Calculated properties

tetragonal K2RaSnTe4 (I-42m, tetragonal), tin-119 Mössbauer spectra / r²SCAN+rVV10 / δ_IS (Sn, rel. to CaSnO3 or SnO2): 1.78 mm/s / quadrupole splitting ΔE_Q of Sn: -0.05 mm/s / principal EFG component V_zz at the Sn site: 0.60 ×10²¹ V/m² / Sn-site field-gradient asymmetry parameter: 0.00
orthorhombic Zr8MoSn2 (Immm, orthorhombic), tin-119 Mössbauer spectra / DFT (r2SCAN) / δ_IS (Sn, rel. to CaSnO3 or SnO2): 1.53 mm/s / quadrupole splitting ΔE_Q of Sn: -0.40 mm/s / principal EFG component V_zz at the Sn site: 4.46 ×10²¹ V/m² / Sn-site field-gradient asymmetry parameter: 0.66